[r2SCAN+rVV10] hydroxylated m-HfO2(-111) with 2.3 terminal and 2.3 bridging OH per nm², reaction O-H* + Si3H8 → O-SiH2(SiH3)* + SiH4 (first ligand exchange), calculated in a cell of 1.31 square nanometers (remark: so low a frequency is only rough): lower bound on the transition state's imaginary frequency = 114 cm-1